Hf2Zr2TiO10 in R-3m by SevenNet-l3i5 (machine-learned potential) => Hill shear modulus 92.96 GPa, isotropic Young's modulus in the Voigt–Reuss–Hill (VRH) scheme 247.1 GPa, elastic constant C11 357.3 GPa, elastic constant C12 160.8 GPa, elastic constant C13 202.4 GPa, elastic constant C33 319.7 GPa
RuRhAl2 in Pm, #6 by SevenNet-l3i5 (machine-learned potential) => Hill shear modulus 71.96 GPa, isotropic Young's modulus in the Voigt–Reuss–Hill (VRH) scheme 192.5 GPa, Poisson's ratio νH in the Hill approximation 0.337, vL (polycrystal) 6.079 km s⁻¹, transverse sound velocity vt of the polycrystalline aggregate 3.011 km s⁻¹, ΘD (elastic) 422.7 K
HfGe2SiO8 in Pm, #6 by MACE-MPA-0 (machine-learned potential) => Hill shear modulus 129.2 GPa, isotropic Young's modulus in the Voigt–Reuss–Hill (VRH) scheme 323.3 GPa
AuCu6 in R-3m, #166 by PET-OMat-S (machine-learned potential) => Hill shear modulus 39.72 GPa, isotropic Young's modulus in the Voigt–Reuss–Hill (VRH) scheme 108.8 GPa, elastic constant C11 206.1 GPa, elastic constant C12 119.3 GPa, elastic constant C13 97.62 GPa, elastic constant C33 215.2 GPa
HfWSiGeO8 in Imm2, #44 by SevenNet-0 (machine-learned potential) => Hill shear modulus 86.62 GPa, isotropic Young's modulus in the Voigt–Reuss–Hill (VRH) scheme 230.8 GPa, Poisson's ratio νH in the Hill approximation 0.333, vL (polycrystal) 6.693 km s⁻¹, transverse sound velocity vt of the polycrystalline aggregate 3.352 km s⁻¹, ΘD (elastic) 509.5 K
MnCu3 in Pm-3m, #221 by MACE-MPA-0 (machine-learned potential) (remark: not the ground state) => Hill shear modulus 45.00 GPa, isotropic Young's modulus in the Voigt–Reuss–Hill (VRH) scheme 120.5 GPa, elastic constant C11 148.8 GPa, elastic constant C12 113.2 GPa, elastic constant C44 82.06 GPa, Poisson's ratio νH in the Hill approximation 0.339
Ba2Si in Fm-3m, #225 by DFT-PBE => Hill shear modulus 11.51 GPa, isotropic Young's modulus in the Voigt–Reuss–Hill (VRH) scheme 29.31 GPa, elastic constant C11 49.97 GPa, elastic constant C12 7.32 GPa, elastic constant C44 7.42 GPa, Poisson's ratio νH in the Hill approximation 0.273
ordered CdSe0.5Te0.5 in R3m, #160, on the lattice of Hg2SeTe by Stillinger-Weber (force field) => Hill shear modulus 24.27 GPa, isotropic Young's modulus in the Voigt–Reuss–Hill (VRH) scheme 62.12 GPa, elastic constant C11 81.25 GPa, elastic constant C12 31.00 GPa, elastic constant C13 28.31 GPa, elastic constant C33 85.49 GPa
SnPbSi14 in P-42m, #111 by DFT-PBEsol (remark: doubtful) => Hill shear modulus 45.07 GPa, isotropic Young's modulus in the Voigt–Reuss–Hill (VRH) scheme 114.3 GPa, elastic constant C11 130.1 GPa, elastic constant C12 58.41 GPa, elastic constant C13 57.78 GPa, elastic constant C33 130.6 GPa
In2GaSb3 in Imm2, #44 by PET-OMat-S (machine-learned potential) => Hill shear modulus 19.37 GPa, isotropic Young's modulus in the Voigt–Reuss–Hill (VRH) scheme 49.59 GPa, Poisson's ratio νH in the Hill approximation 0.280, empirically predicted hardness HV 2.924 GPa, vL (polycrystal) 3.437 km s⁻¹, transverse sound velocity vt of the polycrystalline aggregate 1.899 km s⁻¹
AuCuAl4 in Cccm, #66 by MACE-MPA-0 (machine-learned potential) => Hill shear modulus 30.74 GPa, isotropic Young's modulus in the Voigt–Reuss–Hill (VRH) scheme 84.34 GPa, Poisson's ratio νH in the Hill approximation 0.372, vL (polycrystal) 4.909 km s⁻¹, transverse sound velocity vt of the polycrystalline aggregate 2.217 km s⁻¹, ΘD (elastic) 293.5 K
Eu4Ag3InAs4 in P-6m2, #187 by MACE-MPA-0 (machine-learned potential) => Hill shear modulus 18.20 GPa, isotropic Young's modulus in the Voigt–Reuss–Hill (VRH) scheme 48.66 GPa, elastic constant C11 87.56 GPa, elastic constant C12 55.62 GPa, elastic constant C13 35.10 GPa, elastic constant C33 51.24 GPa
ScGaO3 in P6_3cm, #185 by DFT-PBEsol => Hill shear modulus 86.73 GPa, isotropic Young's modulus in the Voigt–Reuss–Hill (VRH) scheme 225.9 GPa, elastic constant C11 279.4 GPa, elastic constant C12 143.7 GPa, elastic constant C13 137.3 GPa, elastic constant C33 323.4 GPa
S in P3_221, #154 by PET-MAD-S 1.6 (machine-learned potential) (remark: doubtful: it relaxed to a cell whose proportions differ from the given one's by over 8%) => Hill shear modulus 4.84 GPa, isotropic Young's modulus in the Voigt–Reuss–Hill (VRH) scheme 12.59 GPa, elastic constant C11 7.29 GPa, elastic constant C12 3.59 GPa, elastic constant C13 5.77 GPa, elastic constant C33 94.73 GPa [measured: S (Fddd): Young's modulus 19.5 GPa; S (orthorhombic, Fddd): shear modulus 5.3 GPa (single crystal, 298 K, isotropic aggregate value)]
In2NiAg2Cu7 in Pmm2 by MACE-MPA-0 (machine-learned potential) => Hill shear modulus 33.25 GPa, isotropic Young's modulus in the Voigt–Reuss–Hill (VRH) scheme 90.40 GPa, Poisson's ratio νH in the Hill approximation 0.360, vL (polycrystal) 4.096 km s⁻¹, transverse sound velocity vt of the polycrystalline aggregate 1.918 km s⁻¹, ΘD (elastic) 263.5 K
Zn3O4 in Fd-3m, #227 by PET-OMat-S (machine-learned potential) => Hill shear modulus 33.23 GPa, isotropic Young's modulus in the Voigt–Reuss–Hill (VRH) scheme 92.04 GPa, elastic constant C11 160.4 GPa, elastic constant C12 119.5 GPa, elastic constant C44 46.08 GPa
NiSb2O6 in P-31m, #162, on the lattice of NiAs2O6 by DFT-PBEsol => Hill shear modulus 94.69 GPa, isotropic Young's modulus in the Voigt–Reuss–Hill (VRH) scheme 257.8 GPa, elastic constant C11 501.0 GPa, elastic constant C12 337.8 GPa, elastic constant C13 226.7 GPa, elastic constant C33 334.9 GPa
VNbCB in R3m, #160 by PET-OMAD-S (machine-learned potential) => Hill shear modulus 154.0 GPa, isotropic Young's modulus in the Voigt–Reuss–Hill (VRH) scheme 385.3 GPa, elastic constant C11 466.0 GPa, elastic constant C12 154.8 GPa, elastic constant C13 167.5 GPa, elastic constant C33 411.5 GPa
LaZn2Si2 in Imm2, #44 by PET-MAD-S 1.6 (machine-learned potential) => Hill shear modulus 40.62 GPa, isotropic Young's modulus in the Voigt–Reuss–Hill (VRH) scheme 105.4 GPa
HfSiC2 in P3m1, #156 by PET-MAD-S 1.6 (machine-learned potential) => Hill shear modulus 84.38 GPa, isotropic Young's modulus in the Voigt–Reuss–Hill (VRH) scheme 217.0 GPa, elastic constant C11 308.7 GPa, elastic constant C12 93.32 GPa, elastic constant C13 85.50 GPa, elastic constant C33 379.1 GPa
CdZn5S5Se in P3m1, #156 by PET-OMat-S (machine-learned potential) => Hill shear modulus 28.86 GPa, isotropic Young's modulus in the Voigt–Reuss–Hill (VRH) scheme 75.04 GPa, elastic constant C11 101.3 GPa, elastic constant C12 45.53 GPa, elastic constant C13 36.56 GPa, elastic constant C33 123.7 GPa
KLaSn2O6 in P4/mmm, #123 by MACE-MPA-0 (machine-learned potential) => Hill shear modulus 82.00 GPa, isotropic Young's modulus in the Voigt–Reuss–Hill (VRH) scheme 207.5 GPa, Poisson's ratio νH in the Hill approximation 0.266, vL (polycrystal) 6.464 km s⁻¹, transverse sound velocity vt of the polycrystalline aggregate 3.652 km s⁻¹, ΘD (elastic) 504.0 K
Ruddlesden-Popper Ba2ZrO4 in I4/mmm, #139 by PET-MAD-S 1.6 (machine-learned potential) => Hill shear modulus 62.09 GPa, isotropic Young's modulus in the Voigt–Reuss–Hill (VRH) scheme 157.0 GPa, elastic constant C11 222.5 GPa, elastic constant C12 50.74 GPa, elastic constant C13 63.88 GPa, elastic constant C33 197.2 GPa
SnSSe in P3m1, #156, on the lattice of ZrSSe by PET-OMAD-S+D3(BJ) (machine-learned potential) => Hill shear modulus 26.79 GPa, isotropic Young's modulus in the Voigt–Reuss–Hill (VRH) scheme 68.57 GPa, elastic constant C11 137.9 GPa, elastic constant C12 48.42 GPa, elastic constant C13 27.04 GPa, elastic constant C33 51.18 GPa
Zn4SnSiO8 in P2/m by rigid-ion Morse (force field) => Hill shear modulus 65.85 GPa, isotropic Young's modulus in the Voigt–Reuss–Hill (VRH) scheme 173.3 GPa, Poisson's ratio νH in the Hill approximation 0.316, vL (polycrystal) 6.223 km s⁻¹, transverse sound velocity vt of the polycrystalline aggregate 3.228 km s⁻¹, ΘD (elastic) 498.2 K
ordered Sn0.5Ge0.5Se in Pmc2_1, #26 by rVV10 => Hill shear modulus 15.30 GPa, isotropic Young's modulus in the Voigt–Reuss–Hill (VRH) scheme 38.98 GPa, Poisson's ratio νH in the Hill approximation 0.274
Fe6PtMn in P4/mmm, #123 by PET-OMat-S (machine-learned potential) => Hill shear modulus 68.47 GPa, isotropic Young's modulus in the Voigt–Reuss–Hill (VRH) scheme 179.2 GPa, elastic constant C11 263.0 GPa, elastic constant C12 67.46 GPa, elastic constant C13 135.3 GPa, elastic constant C33 206.8 GPa
InAl2As2Sb in P3m1, #156 by DFT-PBEsol => Hill shear modulus 28.32 GPa, isotropic Young's modulus in the Voigt–Reuss–Hill (VRH) scheme 72.95 GPa, elastic constant C11 96.87 GPa, elastic constant C12 37.38 GPa, elastic constant C13 33.37 GPa, elastic constant C33 114.9 GPa
CrMoN2 in P-3m1, #164 by MACE-MPA-0 (machine-learned potential) => Hill shear modulus 191.5 GPa, isotropic Young's modulus in the Voigt–Reuss–Hill (VRH) scheme 497.2 GPa, elastic constant C11 628.1 GPa, elastic constant C12 268.4 GPa, elastic constant C13 291.7 GPa, elastic constant C33 755.3 GPa
B1 InN by revPBE => Hill shear modulus 90.56 GPa, isotropic Young's modulus in the Voigt–Reuss–Hill (VRH) scheme 226.1 GPa, elastic constant C11 234.1 GPa, elastic constant C12 107.6 GPa, elastic constant C44 115.2 GPa, Poisson's ratio νH in the Hill approximation 0.248
ordered HgSe0.8Te0.2 in I-4m2, #119 by PET-OMAD-S (machine-learned potential) => Hill shear modulus 12.39 GPa, isotropic Young's modulus in the Voigt–Reuss–Hill (VRH) scheme 34.18 GPa, elastic constant C11 70.29 GPa, elastic constant C12 29.54 GPa, elastic constant C13 42.89 GPa, elastic constant C33 54.83 GPa
2H-WTe2 in P63/mmc by DFT (LDA) => Hill shear modulus 40.93 GPa, isotropic Young's modulus in the Voigt–Reuss–Hill (VRH) scheme 96.71 GPa, elastic constant C11 146.2 GPa, elastic constant C12 26.30 GPa, elastic constant C13 19.06 GPa [measured: WTe2 (Pmn21): Young's modulus 149.1 GPa (monolayer)]